Simulation summary

r²SCAN+rVV10 predicts that the cubic antiperovskite Na₃OCl (100)/cubic PbSe (100) interface has an ideal work of separation (W_sep) of 1.32 J/m², a shortest interfacial contact distance of 2.38 Å and an interfacial dipole energy of -1.68 eV.
r²SCAN+rVV10 predicts that Pmmn CuTe(001) on Pa-3 FeS2(100) has a shortest interfacial contact distance of 3.32 Å and an interfacial dipole energy of -0.296 eV.
r²SCAN+rVV10 with HSE06 band edges gives Sn(100) on LaAlO3(10−14) (rhombohedral perovskite structure) a φBn of 1.48 eV.
r²SCAN+rVV10 with HSE06 band edges predicts that Fm-3m Co2FeGa(111) on F-43m BN(110) (remark: this method failed a lab check: a barrier's change between two metals on one substrate) has a φBn of 2.97 eV and a φBp of 2.82 eV.
r2SCAN meta-GGA gives WAlGe (P3₂12, No. 153) a modulus of rigidity (G) of 127 GPa and a Young's modulus of 312 GPa.
r²SCAN+rVV10 gives P63/mmc Sr(0001) on P63/mmc Zr2N2S(0001) a shortest interfacial contact distance of 2.57 Å and an interfacial dipole energy of -1.10 eV.
r²SCAN+rVV10 gives the body-centered cubic Ta (111)/trigonal Ta₂C (0001) interface an ideal work of separation (W_sep) of 4.56 J/m², a shortest interfacial contact distance of 2.60 Å and a contact potential difference Φ(Ta) − Φ(Ta₂C) of -1.11 eV.
r²SCAN+rVV10 with HSE06 band edges predicts that CaI2 on phosphorene (remark: this method failed a lab check: barrier for holes) has a valence band discontinuity ΔEv (positive if higher in phosphorene) of 1.72 eV.
r2SCAN meta-GGA gives amorphous SiO2/HfO2 with an oxide layer of 75% Ba and 25% Pr (remark: a learned potential made the glass) a ΔVt of -1.20 V, a thickness added by the inserted layer of 3.05 Å and an energy difference ΔE per cation relative to the parent oxide crystal of -1.18 eV.
r²SCAN+rVV10 predicts that a Mo (110)/rock salt-type MgO (001) stack has an equilibrium interface separation deq of 2.60 Å.
r²SCAN+rVV10 predicts that the cubic HfO₂ (111)/tetragonal Pr₂O₂Te (101) interface has an ideal work of separation (W_sep) of 0.458 J/m², a shortest interfacial contact distance of 2.67 Å and an interfacial dipole energy of 0.178 eV.
r²SCAN+rVV10 gives ML MoSe₂ supported on Ti (101̄0) (remark: the sheet didn't stay whole) a work of separation without relaxation of 2.56 J/m², an interfacial separation d_int of 1.85 Å, a work function Φ of the contact of 3.97 eV and a sheet-induced vacuum level shift of 0.676 eV.
r²SCAN+rVV10 gives a Sb (0001)/lithium niobate-type LiTaO₃ (112̄0) stack an equilibrium interface separation deq of 2.49 Å.
r²SCAN+rVV10 predicts that the rhombohedral perovskite LaCuO₃ (101̄4)/tetragonal AlInP₂ (112) [zincblende (110)] interface (remark: this method failed a lab check: work of separation) has an ideal work of separation (W_sep) of 2.82 J/m².
r²SCAN+rVV10 gives the 2D heterostructure WSeTe/PtTeS (remark: unreliable, as it has next to no gap) an interlayer adhesion energy of 17.7 meV/Å², an interface spacing of 3.53 Å and an interface dipole potential step of -0.638 eV.
r²SCAN+rVV10 gives the monoclinic MoO₂ (010)/cubic Ca (100) interface, fit 4 an ideal work of separation (W_sep) of 2.46 J/m², a shortest interfacial contact distance of 2.23 Å and a contact potential difference Φ(MoO₂) − Φ(Ca) of 1.95 eV.